First-principles data

compound, system, method, remark, result
gaseous CH2CHCH2CH2CH2, -, ωB97M-V//ωB97X-D3(BJ), not checked against measurements, adiabatic IE with rearrangement upon ionization 6.70 eV
Br-covered Si(001)-2×1, "neutral Ge atom on Si's site, 2.36 nm² cell", rev-vdW-DF2//r²SCAN+rVV10, r2SCAN+rVV10 missed its lab check, "layer-9-to-layer-6 segregation energy, negative values favour segregation 0.00 eV"